Simulation summary

triclinic C4H4Cl2 in P-1, at 3 GPa
functional: G0W0+BSE
refractive index at λ = 589 nm from the Bethe–Salpeter equation: 1.899

rhombohedral CsAlS2 in R-3m
functional: RPA@r²SCAN
formation enthalpy: -1.45 eV per atom

monoclinic Sn8TeS7 in Cm
functional: mBJ
reciprocal of the direction-averaged inverse hole effective mass: 0.489 m_e

orthorhombic CsRbMgI4 in Cmmm
functional: HSE
density: 3.884 g/cm³
mean NN distance: 3.167 angstrom
lattice constant a: 8.304 angstrom
cell length b: 18.60 angstrom
c-axis length: 8.308 angstrom

cubic Ba2UZnO6 in Fm-3m, (001) plane strained biaxially by +3%
functional: EV93
calculated electronic band gap: 1.66 eV

cubic Ti2MoRh in Fm-3m
functional: AM05
remark: doubtful: it includes the strain energy of another functional's geometry
formation enthalpy: -0.51 eV per atom

hexagonal Ti3S in P6322
functional: r²SCAN
lowest optical phonon frequency at Γ (imaginary shown as negative): 25.00 cm-1

thortveitite-type In2Ge2O7, (100) plane strained biaxially by -3.6%
functional: vdW-DF-cx
strain energy: 17.24 meV/atom
average in-plane normal stress (+ tensile, − compressive): -5.989 GPa